crystal	symmetry	case	measured	theory	remark	computed band gap [eV]
zinc blende aluminium phosphide	-	-1.2% (110) biaxial strain	unstrained AlP (F-43m): band gap 2.45 eV (300 K)	GW (G₀W₀@PBE)	-	2.19
InB2N3	Amm2	-	-	r2SCAN+rVV10	doubtful: so small a gap may close between the k-points	0.09
rock salt barium sulphide	-	+2% [001] uniaxial strain	unstrained BaS (rock salt, Fm-3m): band gap 3.8 eV (indirect)	GW (G₀W₀@PBE)	-	3.41
ordered AlAs0.5P0.5	P3m1	+3% (10-10) biaxial strain	-	GGA-PBEsol	-	1.19
Ta2Nb3TiC6	Pm	-3.6% [010] uniaxial strain	-	GGA-PBE	-	0.00
Ti2S3Se	-	sheet, +2% uniaxial strain along a shortest lattice vector	-	GGA-PBE	-	0.62
GaAlN2	P-4m2	-	-	GW (G₀W₀@PBE)	-	4.16
SnGe2Te3	P3m1	-	-	HSE	-	0.57
rock-salt AgCl	Fm-3m	+1.5% uniaxial strain along [110], other dimensions held	unstrained AgCl (face-centred cubic, Fm-3m): band gap 3.3 eV	PBEsol+D3	-	0.67
LiAg6Cd	P4/mmm	-	-	GGA-PBE	-	0.00
zinc blende Si0.5Ge0.5	-	-	Si0.5Ge0.5 (alloy, amorphous): optical gap 1.45 eV (film, hydrogenated a-Si,Ge:H, about 50 at.% Ge, glow discharge, Tauc plot)	r²SCAN	-	0.83
InSc2N3	P3m1	lattice fixed to that of InGa2N3	-	GGA-PBEsol	-	2.12
Bi3SbSeTe5	Pm	-	-	PBE0@PBE	-	1.05
TiSi6C7	R3m	-	-	vdW-DF-C09	-	0.87
ordered Ba0.25Sr0.75F2	Pm-3m	-	-	GLLB-SC	-	12.04
SnPtS4	P-3m1	-	-	LDA+SOC	-	0.46
CaLaScO4	I4mm	-	-	mBJ	-	3.64
Li2H2NCl	Pm	-	-	GGA-PBE	-	2.86
LiHNb2O6	R3	-	-	WC	-	2.82
ordered Mg0.5Cd0.5S	P3m1	+1% [1-100] uniaxial strain	-	HSE06@PBE	-	2.80
BaSrZr2O6	Pmm2	-	-	vdW-DF	-	3.38
Ni3Fe5	Cmm2	at 12 GPa	-	DFT-LDA	-	0.00
PdNi7Si8	Cm	-	-	r²SCAN	-	0.00
Cu2AlGaS4	I-4	(001) plane strained biaxially by -3%, remaining dimensions unchanged	-	GGA-PBE	-	1.43
BiSbTe3	Pnma	-	-	RPBE	-	0.32
alpha-quartz silicon dioxide	-	-	band gap 9.0 eV (quartz, approximate)	GW (G₀W₀@PBE)	-	8.83
ScGa2AlS6	R3	-	-	WC	-	0.94
AuAlAsI	R3m	-	-	HSE06@PBE	-	1.67
ordered Sn0.5Si0.5O2	C2221	+1.6% [100] uniaxial strain	-	HSE06@PBE	-	4.72
RbAgF3	I4/mcm	lattice fixed to that of CsAgF3	-	optB88-vdW	-	0.00
WSn3Se8	P-3m1	-	-	DFT-LDA	-	0.00
ZrSnS2Se2	-	atomically thin sheet, -1.2% equibiaxial in-plane strain	-	WC	-	0.00